Simulation summary

crystal; case; method; remark; shortest F_ads–Y_surf bond distance [Å]; shortest Si_ads–O_surf bond distance [Å]; maximum change in Si–F bond length upon adsorption [Å]
SiF4 on the unpassivated (111) face of bixbyite-phase Y2O3; molecular adsorption, coverage 0.52 nm⁻²; r²SCAN+rVV10; at best metastable, as a reacted form is lower in r2SCAN+rVV10; 2.28; 1.66; 0.196